Simulation summary

crystal, symmetry, system, functional, average volume per atom [Å³ per atom]
Ga3AlPN3, Pm, +1.6% uniaxial strain along [100], HSE06, 13